DFT results

clean Si(001) 2×1, reaction P(SiH3)3(g) → P(SiH3)2* + SiH3* (dissociative adsorption; the two halves go to the two atoms of one dimer) at whichever two nearby dimer atoms give the lowest path (bare Si and bare Si), 2.36 nm² cell by r2SCAN+rVV10 (remark: not checked against measurements) → adsorption energy of the reactant before it reacts (negative values mean binding) -1.72 eV, energy of reaction, from isolated reactants to product -2.64 eV, reaction energy relative to the separated reactants, product at the best site found -2.82 eV
α-cristobalite SiO2(101) terminated by 4.9 non-geminal single silanol groups per nm², reaction B-O-H* + Hf(NMe2)4 → B-O-Hf(NMe2)3* + HNMe2 (next cycle's ligand exchange; following O-H* + BCl3 → O-BCl2* + HCl and then O-BCl2* + H2O → O-BCl(OH)* + HCl and then O-BCl(OH)* + H2O → O-B(OH)2* + HCl; the grafted B is bonded to one O of the surface), 1.63 nm² cell by r2SCAN+rVV10 (remark: not checked against measurements) → adsorption energy of the reactant before it reacts (negative values mean binding) -1.95 eV, reaction energy with both reactants and products at infinite separation -1.16 eV, E(separated products, best site found) − E(separated reactants) -1.42 eV, energy of the adsorbed products relative to the separated reactants, before desorption -2.74 eV, desorption energy of the gaseous product 1.59 eV